InGaZnO4 in the amorphous state, O atom (bonded to 2 In and 1 Zn; 2.44 Å from the defect) at interstitial H (charge -1; as a hydroxyl; nearest metals Zn at 2.3 Å, Zn at 2.5 Å, Zn at 2.6 Å, In at 2.7 Å and Ga at 3.3 Å) by HSE06 on r²SCAN geometries (remark: such values missed their lab check; a learned potential made the glass; it may ionize in a larger cell; metals trap two of the electrons, and in HSE06 such forms are almost never as stable as charge +1) → C_Q (e²qQ/h) of ¹⁷O 4.84 MHz
theta-Al2O3 [C2/m], vacancy of Al next to a vacancy of O, charge +2, spin 3/2, on the Al site with 4 O at a mean 1.77 Å and the O site with 3 Al at a mean 1.83 Å, about Cs symmetry, nucleus: Al with 6 O at 1.85 to 2.02 Å, 1.91 Å from the atom with the most spin, mean of 2 alike by r²SCAN on HSE06 geometries (remark: the ground state is unsure; the isotropic part lacks core polarization) → isotropic component of the aluminum-27 hyperfine interaction -8.15 MHz, ²⁷Al anisotropic hyperfine constant b (A∥ = a + 2b) 0.37 MHz
NiAs-type ScTe [P63/mmc], r2SCAN structure by r²SCAN + spin-orbit coupling (remark: without dispersion, so weakly bound layers or chains may lie too far apart) → (ρ₀λ)_a, constant mean free path 27.9 ×10⁻¹⁶ Ω m², product of bulk resistivity and electron mean free path for current along c, with constant mean free path 12.7 ×10⁻¹⁶ Ω m², resistivity scaling figure of merit ρλ (constant-λ approximation, from orientation-averaged σ) 19.9 ×10⁻¹⁶ Ω m²
alpha-quartz SiO2 [P3221], N on O's site next to interstitial Cu, charge +2, C1 symmetry, local vibrational mode: the only one, in a phonon gap by r²SCAN (remark: its lab check passed, but had no case like this) → harmonic ¹⁴N → ¹⁵N isotope shift for the defect N atom -20.4 1/cm
adsorbed CH on the Al/Co-terminated (110) surface of CoAl, 0.91 nm² cell by r²SCAN+rVV10//rev-vdW-DF2 (remark: not checked against measurements; the program warned about an electronic state; the slab's lower magnetic state isn't used) → mean formation energy per adsorbate at 6.6 per nm², against CH4(g) and H2(g) 1.03 eV, mean formation energy per adsorbate at 8.8 per nm², against CH4(g) and H2(g) 1.22 eV, mean formation energy per adsorbate at 11.0 per nm², against CH4(g) and H2(g) 1.61 eV
3C-silicon carbide [F-43m], Ba substituting for Si (Ba_Si), charge +2, 4 unpaired electrons by HSE06 → interatomic separation r(Ba-C) for the 4 C atoms closest to Ba 2.37 Å, radial force constant k_r between Ba and each of its 4 nearest C neighbours 7.4 eV/Å²
Ru(0001), with a quarter layer of O in hcp hollows (2×2), N atom (bonded to 2 H and C, and to Ru of the surface; donating 2 H bonds to O) of intact adsorbed tBuNH2, coverage 0.99 per nm² by r²SCAN ΔSCF on r²SCAN+rVV10 geometries (remark: not checked against measurements) → core-level N 1s binding-energy shift (relative to N bonded to 2 H and C in gaseous tBuNH2, after adding the adsorbate-free surface's work function) -0.10 eV, initial-state part of the N 1s shift (relative to N bonded to 2 H and C in gaseous tBuNH2, after adding the adsorbate-free surface's work function) 2.77 eV, final-state (screening) part of the N 1s shift (relative to N bonded to 2 H and C in gaseous tBuNH2, after adding the adsorbate-free surface's work function) -2.87 eV
clean RuAl(110), etch step SF6(g) → F (on 1 Al) + SF5 (on 2 Ru), where the SF5 is held only through its F, with no bond from its S to the surface (SF6 breaking its S-F bond), 1.00 nm² cell by rev-vdW-DF2//r²SCAN+rVV10 (remark: not checked against measurements; its electronic state is in doubt; r2SCAN+rVV10's magnetism here may be an artefact) → forward activation barrier starting from the adsorbed reactant 0.03 eV, E_TS − E_separated reactants -0.17 eV, reverse barrier 2.96 eV, overall activation barrier (maximum energy increase from any state to a subsequent one) 0.03 eV
the transition state of the gas-phase reaction Al(CH3CH(CH3)O)(CH3)2 + Si(OCH3)(OSiH3)3 → Al(OSi(OSiH3)3)(CH3)2 + CH3CH(CH3)OCH3, singlet path; second reactant: a molecular model of a methoxy group; surface modeled: silica by ωB97X-D3(BJ) → Al-O distance (breaking bond) 1.82 Å, Mayer bond order (MBO) of the Al–O bond being broken 0.65, C-O distance (breaking bond) 2.10 Å, Mayer bond order (MBO) of the C–O bond being broken 0.30, forming Al–O bond length 1.82 Å, Mayer bond order (MBO) of the Al–O bond being formed 0.67
the gas-phase reaction Ca(iPr-amd)2 → Ca(iPr-amd) + iPr-amd, iPr-amd: N,N'-diisopropylacetamidinato by ωB97M-V//PBE0-D3(BJ) (remark: not checked against measurements) → BDE at 298 K 437.1 kJ mol⁻¹, reaction free energy at 298 K and 1 bar 377 kJ mol⁻¹, reaction free energy at 500 K and 1 bar 333 kJ mol⁻¹, reaction free energy at 700 K and 1 bar 289 kJ mol⁻¹
an O vacancy near the interface of amorphous HfO2 on amorphous InGaZnO4, 5.7 Å into the amorphous HfO2 from interface 1 by HISS (remark: one site in one model; shallow levels aren't counted; a lower structure may be missing) → stable defect charge from VBM to CBM of amorphous InGaZnO4 2 e
zircon (ZrSiO4), H substituting for O (H_O) by DD-RSH-CAM (remark: the carriers may be the host's own; this method missed its lab check on levels) → ZPL energy for hole capture by the 0 charge state 6.45 eV, Franck-Condon shift d_FC for capture of a hole by a center of charge 0 0.96 eV, ⟨ħω⟩ (h⁺ capture, initial q = 0) 98 meV, Huang–Rhys factor (lower bound) for hole capture in the 0 charge state 9.8, classical nonradiative hole-trapping barrier (defect charge 0 before capture) 7.85 eV, emission maximum assuming radiative hole capture by a center of charge 0 5.49 eV